Calculated properties

compound, symmetry, case, theory, remark, result
CsCl-type ThSe (1 1 0), -, 15.3-Å-thick slab, GGA-PBEsol, -, N(E) within ~0.2 eV of EF 1.037 states/eV per atom
lanthanum nickel gold germanide La2NiAu3Ge4, P-4m2, -, HSE12s, -, N(E) within ~0.4 eV of EF 0.362 states/eV per atom
Pt2CuAl intermetallic, P4/mmm, "substitutional nickel on the copper site (NiCu), 1/8 substitution", optB88-vdW, doubtful: it includes the strain energy of another functional's geometry, substitution energy E_sub 0.09 eV
Al4GaP2Sb3 (0 1 0), Cm, 8.3-Å-thick slab, HSE03, doubtful: it includes the strain energy of another functional's geometry, E_surf 0.63 J m⁻²